With rev-vdW-DF2, we obtain for the reaction Ru(CH2CHCHCH2)(CO)3* → Ru(CH2CHCHCH)(CO)3* + H* on Ru(0001) (remark: this method missed its lab check) an activation barrier from the adsorbed reactant of 0.29 eV and an energy of the transition state relative to the gas-phase reactant of -3.93 eV. Calculations on SiHF2* → SiF2* + H* on Mo(110) with RPBE//rev-vdW-DF2 yield an activation barrier from the adsorbed reactant of 0.10 eV. With RPBE//rev-vdW-DF2, we obtain for the bond-breaking step CH3C(O)O* → CH2C(O)O* + H* on oxygen-precovered iridium (111), 9.7 O nm⁻² (in-plane cell area 1.03 nm²) (remark: the layer rearranges into a higher form than its reference, and a lower one may exist; the barrier may be too high, as the path starts above the reactants' lowest state; the search may have missed a lower arrangement of the layer) an activation barrier from the adsorbed reactant of 2.23 eV and a reverse activation barrier from the separately adsorbed products of 0.44 eV. With r2SCAN+rVV10//rev-vdW-DF2, we obtain for the elementary step PH* → H* + P* over the silicon-terminated (10-11) facet of hexagonal MoSi2 (remark: the same calculation in rev-vdW-DF2 missed its lab check; the top lies below the separated reactants or products) an activation barrier from the adsorbed reactant of -0.04 eV. With RPBE//rev-vdW-DF2, we obtain for NH2* → NH* + H* on the Mo/N-terminated β-Mo2N(001) surface an activation barrier from the adsorbed reactant of 1.25 eV. Calculations on the reaction SiH3CH3* → CH3* + SiH3* on Si-terminated C49-TiSi2(021) (axes a < c < b) with r2SCAN+rVV10//rev-vdW-DF2 (remark: the same calculation in rev-vdW-DF2 missed its lab check) yield an activation barrier from the adsorbed reactant of 1.51 eV and an energy of the transition state relative to the gas-phase reactant of 1.18 eV. Calculations on the reaction Rh(acac)(cod)* → Rh(CH3C(O)CHC(CH2)O)(cod)* + H* on Rh(111) precovered with 2.5 CH3 per nm² (1.57 nm² cell, acac: acetylacetonate, cod: 1,5-cyclooctadiene) with rev-vdW-DF2 (remark: this method missed its lab check on clean surfaces' barriers; the layer rearranges into a higher form than its reference, and a lower one may exist; the search may have missed a lower arrangement of the layer) yield an activation barrier from the adsorbed reactant of 0.49 eV. With rev-vdW-DF2, we obtain for the SiHN(CH3)2* → N(CH3)2* + SiH* reaction on silicon-terminated PtSi(011) (axes b < a < c) (remark: this method missed its lab check) an activation barrier from the adsorbed reactant of 0.56 eV. With optB88-vdW//rev-vdW-DF2, we obtain for the reaction Ta(CH3O)2(NH)* → Ta(CH3OH)(CH3O)N* on N-terminated ε-TaN(10-11) (remark: the same calculation in rev-vdW-DF2 missed its lab check) an activation barrier from the adsorbed reactant of 1.91 eV. With rev-vdW-DF2, we obtain for the reaction (Cp)* → cyclo[CCHCHCHCH]* + H* on Ni/Si-terminated NiSi(010) (axes b < a < c) (remark: this method missed its lab check; a much lower path may exist) an activation barrier from the adsorbed reactant of 1.56 eV. With rev-vdW-DF2, we obtain for the surface reaction AlHF_ads → AlF_ads + H_ads on NiAl(110), Al/Ni termination (remark: this method missed its lab check) an activation barrier from the adsorbed reactant of 0.05 eV.